Calculated properties

| crystal | symmetry | functional | remark | result |
|---|---|---|---|---|
| Co2RuNi2Al5 | P4mm | LDA | doubtful: it includes the strain energy of another functional's geometry | formation energy -0.66 eV per atom |
| barium gallium iron oxide (Ba2GaFe3O8) | P3 | HISS | not the ground state | net magnetic moment 1.07 μB per atom |